{"compound": "Mg14VZn", "space_group": "Amm2", "method": "r²SCAN", "number of 3d electrons per vanadium atom in filled states": 4.2, "V 3d-band center vs. E_F (occupied states) [eV]": -1.08, "number of 3d electrons per zinc atom in filled states": 10, "Zn 3d-band center vs. E_F (occupied states) [eV]": -7.31}
{"compound": "BaBeCl₄", "space_group": "Pnna, no. 52", "method": "r²SCAN+rVV10", "average volume per atom [Å³/atom]": 25.8}